First-principles data

[MS2] CoPtGeSi in P21, (100) surface, 14.4 Å film: work function Φ = 4.76 eV
[PBEsol] (110) GaLi2PTe surface in P4/mmm, 5.1 Å thick layer: work function Φ = 5.03 eV
[PBE] TaAl in P4/mmm, (110) surface, 6.0 Å film: work function Φ = 4.12 eV
[PBEsol] NiAs2, (111) film, about 10 Å thick: work function Φ = 4.81 eV
[LDA] molybdenum (Mo), (001)-oriented film, thickness ≈ 11 Å, Ta substituted for the outermost Mo: work function Φ = 4.29 eV
[r2SCAN] Ni2SeTe in P4mm, 2D slab, 3L (remark: doubtful): work function Φ = 5.10 eV
[LDA] (10-11) Hf3Sb2S3 surface in P-62m, 10.0 Å thick layer: work function Φ = 5.30 eV
[PBE+D3(BJ)] Hf2SSe2Te in Pm, 2D slab, thickness 1 layer: work function Φ = 4.81 eV
[LDA] (100) Al2Ga surface in C2/m, 14.0 Å thick layer: work function Φ = 4.12 eV
[revPBE] (110) ZnPdMg2 surface in P4/mmm, 6.8 Å thick layer: work function Φ = 3.50 eV
[PBEsol] (10-10) NiAs-type vanadium phosphide surface, 10.7 Å thick layer: work function Φ = 4.80 eV
[PBEsol] (110) NbTiGe2Si2 surface in F222, 8.5 Å thick layer: work function Φ = 4.19 eV
[PBEsol] Nb2VTaS8, 2D slab: work function Φ = 5.46 eV
[PBE] (100) Ni2CaSi2 surface in I4/mmm, 6.0 Å thick layer: work function Φ = 3.87 eV
[r2SCAN] Fe3Sn, (0001) film, about 8 Å thick, with Ga for the outermost Sn: work function Φ = 4.68 eV
[LAK] carbon (C) in R-3m, 2D slab, thickness 1 layer (remark: doubtful): work function Φ = 4.21 eV; vs expt.: C (graphene): work function 4.5 eV (monolayer, pristine, undoped)
[revPBE] (100) Pt2GeSi surface in Pmn2_1, 7.2 Å thick layer: work function Φ = 4.64 eV
[r2SCAN] (11-20) Bi2SnZn surface in R3m, 9.2 Å thick layer: work function Φ = 4.23 eV
[PBEsol] (110) InCr2 surface in I4/mmm, 10.6 Å thick layer: work function Φ = 4.68 eV
[PBEsol] RuHf, (110)-oriented film, thickness ≈ 9 Å, Al substituted for the outermost Hf: work function Φ = 4.66 eV
[PBEsol] (101) body-centered tetragonal indium surface, 16.6 Å thick layer: work function Φ = 3.91 eV; vs expt.: In (I4/mmm): work function 4.1 eV
[r2SCAN] (010) Ni2GeSi surface in Pmc2_1, 5.6 Å thick layer: work function Φ = 4.40 eV
[PBE] (111) L12 InLa3 surface in Pm-3m, 5.9 Å thick layer: work function Φ = 3.08 eV
[PBEsol] delta′-Ti2N in I41/amd, (001) surface, 11.0 Å film: work function Φ = 3.60 eV